With DFT-PBE, we obtain for ordered K$_{0.5}$Na$_{1.5}$Te (P$\bar{4}$m2) a static dielectric constant of 8.5.
With DFT-PBEsol, we obtain for neutral V$_{La}$ in orthorhombic lanthanum scandium oxide (Pnma) (40-site supercell) a net spin moment of the cell of 3 μB and a largest spin moment on one atom of 0.335 μB.
Calculations on Sb$_{6}$Te$_{5}$Se (P3m1) with HSE06+D3(BJ) (remark: doubtful: the step to a band edge, which was taken from another method's bands, may not hold here) yield a theoretical band gap of 0.19 eV.
Calculations on Ga$_{Fe}$ in strontium iron oxide SrFeO$_{2}$ (P4/mmm) (site fraction 1/8) with DFT-PBEsol yield a lattice constant a of 3.873 Å, a lattice constant c of 3.469 Å, a mean distance from the doped site to its 4 nearest neighbours of 1.965 Å and a change in volume per atom of 1.023 %.